Simulation summary

Crystal; Space group; System; Functional; Remark; Result
polar orthorhombic (Pca21) ZrO2 with Sc on 6.25% of the cation sites and V on 6.25% of the cation sites; -; 0 GPa, Zr28Sc2V2O64 quasirandom supercell, single configuration, single domain, 1-axis on the long axis, 3-axis on the polarization vector as defined from cubic fluorite; GGA-PBEsol; not checked against measurements; "piezoelectric stress coefficient e33 -2.29 C/m2; piezoelectric stress coefficient e31 -3.18 C/m2; piezoelectric stress coefficient e32 -2.79 C/m2; piezoelectric stress coefficient e15 -0.61 C/m2; piezoelectric stress coefficient e24 0.77 C/m2"
reaction Co(acac)* + O* → Co* + CH3C(O)2CHC(CH3)O* on Co(0001); -; acac: acetylacetonate; harmonic transition-state theory on RPBE//rev-vdW-DF2; only an estimate, as no saddle converged; "base-10 logarithm of the per-site forward rate constant in s⁻¹ at 200 °C and unit coverages -2.5; base-10 logarithm of the per-site forward rate constant in s⁻¹ at 300 °C and unit coverages 0.1; base-10 logarithm of the per-site forward rate constant in s⁻¹ at 400 °C and unit coverages 1.9; log10(k_rev/s⁻¹) at 300 °C, per site at unit coverages 8.6"
gaseous HSCH2CH2SH; -; name: 1,2-ethanedithiol; binary-encounter-Bethe (BEB) theory on Hartree-Fock orbitals with an ωB97M-V threshold; not checked against measurements; E(σ_max) for electron-impact ionization 67 eV
methylated silica glass (SiCOH) with three Si atoms for every two methyl groups (simulation cell Si27C18O45H54); -; one Ar atom, most stable site in a single supercell, center 2.79 Å from the nearest unperturbed host atom, shortest guest–host distance d(Ar–H) = 2.89 Å; rev-vdW-DF2 on r2SCAN+rVV10 geometries; "not checked against measurements; the glass is a bond-switching model"; solution energy E_sol (gas-phase reference, negative = bound) -0.23 eV
alpha-quartz SiO2; P3_221; (O(i) + Ge(Si)) complex, charge -1, spin 1/2, about C1 symmetry, nucleus: O with 2 Si at 1.59 to 1.62 Å, 4.49 Å from the atom with the most spin; DD-PBE0 on HSE06 geometries; -; "isotropic hyperfine interaction with the oxygen-17 nucleus -7.58 MHz; ¹⁷O anisotropic hfi parameter (A∥ − a)/2 -1.95 MHz; ¹⁷O NQCC -6.03 MHz; spin density integrated over the atom's Voronoi cell 0.010 electrons"
w-AlN; -; Si(N), charge 0, spin 1/2, about C1 symmetry, nucleus: Si with 4 Al at 2.22 to 2.27 Å, part of the defect and with the most spin; HSE; -; "spin density integrated over the atom's Voronoi cell 0.467 electrons; net s-electron spin within the atom's projector augmented-wave sphere 0.004 electrons; integrated p spin density inside the atomic PAW sphere 0.221 electrons; integrated d spin density inside the atomic PAW sphere 0.006 electrons"
reaction of adsorbed Al(CH3)2ClF with adsorbed TiF3 to give adsorbed Ti(CH3)F3 and adsorbed Al(CH3)ClF on Al-terminated γ-TiAl(110); -; -; harmonic transition-state theory on r2SCAN+rVV10//rev-vdW-DF2; "the same calculation in rev-vdW-DF2 missed its lab check on barriers; the saddle is only one stage's, and another may be higher; the barrier may be too low, as DFT didn't follow the whole path; DFT didn't follow the whole path; the slab's lower magnetic state isn't used"; log10(k_rev/s⁻¹) at 300 °C, per site at unit coverages 1.0
bare Ru(0001); -; inhibitor layer of (3-aminopropyl)triethoxysilane (bound by APTES → SiC9H22NO3* + ½ H2), 1.57 nm² cell; r2SCAN+rVV10; this method missed its lab check on layers' densities and losses; coverage at saturation, defined by site exhaustion or by further molecules gaining over 2.0 eV less than the first 1.3 molecules per nm²
gaseous SbH2(SiH3); -; name: dihydrido(silyl)antimony; CCSD(T)//ωB97X-D3(BJ); "not checked against measurements; the ion is at best metastable"; "EA_ad -0.13 eV; vertical detachment energy (VDE) of the anion 0.80 eV"
adlayer of iPr-dad on Ni(111); -; 1.32 nm² cell, iPr-dad: 1,4-diisopropyl-1,4-diazabutadiene; rev-vdW-DF2; -; "Φ at 0.8 adsorbates per nm² 4.22 eV; mean atoms-in-molecules (Bader) net charge per adsorbate at 0.8 per square nanometre -0.63 e; Φ at 1.5 adsorbates per nm² 3.73 eV; mean atoms-in-molecules (Bader) net charge per adsorbate at 1.5 per square nanometre -0.72 e; Φ at 2.3 adsorbates per nm² 3.28 eV; mean atoms-in-molecules (Bader) net charge per adsorbate at 2.3 per square nanometre -0.76 e"
gas-phase DEA reaction e⁻ + GaO → Ga⁻ + O; -; -; PBE0-D3(BJ)//ωB97X-D3(BJ); "not checked against measurements; an atom's spin-orbit lowering may be too small"; 0 K thermochemical threshold energy 3.70 eV
anatase TiO2; I41/amd; vanadium (V, which isn't a vacancy) on Ti's site, in its lowest form at each charge; r²SCAN; not checked against measurements; "minimum principal component of the elastic dipole tensor, charge state +1, Fermi level at the valence band maximum (positive for expansion) -3.7 eV; middle principal elastic dipole moment at charge +1, Fermi level at VBM (sign convention: positive expands the crystal) -3.5 eV; P1 in the +1 charge state for EF = Ev (elastic dipole principal values ordered P1 ≥ P2 ≥ P3, positive for dilatation of the crystal) -1.1 eV"
Au; Fm-3m; Hf substituting for Au at the unstable stacking fault for 1/6[11-2] slip on (111); r²SCAN; -; "Q_Bader(Hf), site nearest the fault plane 2.00 e; nearest-neighbour distance of Hf at the site closest to the fault plane 2.837 Å; Bader charge on Hf in the bulk-like region far from the fault 1.99 e; Hf nearest-neighbour distance far from the fault plane 2.893 Å; relaxation volume Ω_rel in the bulk-like region distant from the fault 2.6 Å^3"
Li2PtSb; F-43m; -; GGA-PBEsol; -; lattice parameter a 6.277 Å
CaZrO3 crystallized in a perovskite lattice; -; epitaxial (001) film, +2% in-plane biaxial strain, P21/m symmetry, axes apc ≤ bpc; GGA-PBEsol; not checked against measurements; "lattice parameter a 4.071 Å; b lattice parameter 4.071 Å; c-axis length 3.945 Å; volume per f.u. 65.33 Å^3; average bond angle at anions shared by neighboring octahedra 145.6 °; greatest deviation of any interaxial angle from 90° 2.0 °"
the reaction Mo(PF2)(PF3)3* → Mo(PF3)3* + PF2* on Mo(110); -; -; harmonic transition-state theory on r2SCAN+rVV10//rev-vdW-DF2; the same calculation in rev-vdW-DF2 missed its lab check on barriers; "log10 of the rate constant of the forward reaction in s⁻¹ at 200 °C 5.5; log10 of the rate constant of the forward reaction in s⁻¹ at 300 °C 6.8; log10 of the rate constant of the forward reaction in s⁻¹ at 400 °C 7.7; log10(k_rev/s⁻¹) at 300 °C, per site at unit coverages 1.8"
P–Ag pair (neutral atoms, isolated); -; lowest-energy electronic solution found, vs. two non-interacting atoms; scalar-relativistic ωB97M-V; not checked against measurements; "potential energy of interaction with the atoms 2 Å apart -0.952 eV; potential energy of interaction with the atoms 2.2 Å apart -1.642 eV"
α-Al2O3; R-3c; C on O's site next to N on O's site, charge -1, C1 symmetry; HSE06 at r2SCAN's lattice; -; "C-N bond distance at the defect site 1.767 Å; mean N–Al distance (defect N to 2 Al neighbours) 1.849 Å"
rutile SnO2; P4_2/mnm; P(O); DD-RSH-CAM; "a charge may not be stable; the host's gap may be too wide; this method missed its lab check"; "(+3/+1) charge transition level above the VBM 3.55 eV; (+3/+1) charge transition level below the CBM 0.59 eV"
interfacial Mn in the Rh(111)/Ti-TiN(111) coincidence interface (Ti-terminated TiN); -; solute coverage 1 atom per 1.00 nm², 16:13 coincidence cell, 13.9° rotation, TiN strained -0.4% and -0.4%; r²SCAN; "not checked against measurements; an idealized interface, with no sites tried inside the TiN"; solute binding energy at the most stable site relative to a substitutional site in bulk Rh, negative if bound -0.04 eV
gaseous InI3⁺; -; doublet, cation of: indium triiodide; ωB97X-D3(BJ); -; ZPVE 0.051 eV
non-crystalline HfO2 with 6.7 surface OH groups per square nanometer; -; WF6 adsorbed, simulation cell cross-section 1.19 nm²; transition-state theory on ωB97M-V//r2SCAN+rVV10; "not checked against measurements; includes a rearrangement of the surface; one patch of a glass that a learned potential made"; "Arrhenius activation energy for molecular desorption (250 °C) 2.34 eV; log10 of the rate coefficient for molecular desorption in s⁻¹ at 150 °C -10.5; log10 of the rate coefficient for molecular desorption in s⁻¹ at 250 °C -5.2; log10 of the rate coefficient for molecular desorption in s⁻¹ at 350 °C -1.6; log10 of the rate coefficient for molecular desorption in s⁻¹ at 450 °C 1.0"
O-deficient orthorhombic Pca2_1 HfO2 with uncompensated vacancies on 3.12% of the O sites; -; polarization flipped uniformly in a stress-free Hf32O62 cell, polar layers and nonpolar spacers trading roles; r2SCAN+rVV10; "this method missed its lab check; another path to the same state is lower; real films switch at far lower fields"; "ideal coercive field from the steepest point of the switching energy profile, forward 19.0 MV/cm; Ec (intrinsic, max. path slope, backward) 16.8 MV/cm"
charge-compensated Al/Y co-doped polar orthorhombic ZrO2 (Pca2_1) with Al on 3.12% and Y on 3.12% of cation sites and vacancies on 1.56% of O sites; -; cell relaxed to zero stress, single Zr30AlYO63 SQS, all units switched together via the tetragonal structure; r²SCAN; "the same calculation in r2SCAN+rVV10 missed its lab check; real films switch at far lower fields"; "ideal coercive field from the steepest point of the switching energy profile, forward 9.0 MV/cm; Ec (intrinsic, max. path slope, backward) 7.1 MV/cm"
Cu(100), with half a layer of Cl in fourfold hollows (c(2×2)); -; "reaction SiMe3(NMe2) → C5H14NSi* + H* (by C-H scission, on the surface's metal atoms; SiMe3(NMe2) = (dimethylamino)trimethylsilane), lateral cell area 1.01 nm², under 10 Pa of gas"; transition-state theory on r2SCAN+rVV10; this method missed its lab check on sticking probabilities; "Arrhenius activation energy for reaction from the adsorbed state (250 °C) 1.46 eV; log10 of the prefactor of the reaction from the adsorbed state in s⁻¹ at 250 °C 11.4; log10 of the forward rate constant from the adsorbed state (s⁻¹) at 250 °C -2.7; log10 of the rate constant of the reverse reaction in s⁻¹ at 250 °C 4.9; log10 of the reactive sticking coefficient at 250 °C -14.9"
paired La_Hf and V_O at the 180° DW on (010) in o-HfO2 (Pca2_1); -; Pbca-type wall reversing the tetragonal pattern but keeping polar-layer registry, q = +1 complex involving a 3-coordinate O site, at (0, 0, 0) and (-0.25, -0.25, -0.25) in the paraelectric parent cell, one per 53 Å² of wall; LDA on r2SCAN+rVV10 geometries; "not checked against measurements; the defect changes its form as the wall passes; uncorrected for its images' field, which can attract the wall"; abs(ΔE) between the two domains 1.236 eV
solid Ga(C7H13N)Cl2H (C7H13N has SMILES C1CN2CCC1CC2); -; molecular crystal, space group Pbcm, 4 formula units per primitive cell; PBE0-D4//rev-vdW-DF2; "the same calculation in rev-vdW-DF2 missed its lab check on differences between like compounds; melting and decomposition are ignored; this method overstates metal-organics' vapor pressures, on average over tenfold"; "common logarithm of the equilibrium vapor pressure in Pa at 25 °C -2.8; common logarithm of the equilibrium vapor pressure in Pa at 100 °C 0.7; common logarithm of the equilibrium vapor pressure in Pa at 150 °C 2.4; common logarithm of the equilibrium vapor pressure in Pa at 200 °C 3.7; sublimation temperature at 1 Torr vapor pressure 414 K"
TiSi2(010) surface; Fddd; outer planes as cut: Si/Ti/Si/Si at depths of 0.0/0.7/1.4/2.1 Å, axes: 4.8 × 8.3 × 8.5 Å; r2SCAN+rVV10//rev-vdW-DF2; not checked against measurements; surface energy 2.15 J/m2
reaction Al(CH3CH(CH2)CH3)(EtCp)* → Al(EtCp)* + CH3CH(CH2)CH3* on Al/Co-terminated CoAl(110); -; -; harmonic transition-state theory on RPBE//rev-vdW-DF2; -; log10(k_rev/s⁻¹) at 300 °C, per site at unit coverages -1.9
otherwise H-covered Si(001)-2×1, strained by +3.0% in its plane; -; reaction Cl* + H* → HCl(g) (recombinative desorption) at the two atoms of one dimer (Si-Cl and Si-H), 2.51 nm² cell; r2SCAN+rVV10; -; change in zero-point energy on reaction to the separated products -0.07 eV
gaseous SnCl4(OMe2); -; name: tetrachloro(dimethyl ether)tin; ωB97M-V//ωB97X-D3(BJ); -; "proportion of Cl 3p character in the vertically ionised molecular orbital 99 %; RMS radius of the vertically ionized orbital 1.9 Å"
gas-phase H2 activation by PtCl2(CO)2 through oxidative addition to yield PtH2Cl2(CO)2; -; -; ωB97X-D3(BJ); -; "d(H–H) of the cleaved bond in the product 2.00 Å; MBO of the cleaved H–H bond in the product 0.06; length of the new platinum–hydrogen bond in the reaction product 1.55 Å; Mayer bond index for the Pt-H bond formed in the product 0.82; partial charge on the product's platinum atom (Hirshfeld scheme) 0.36 e"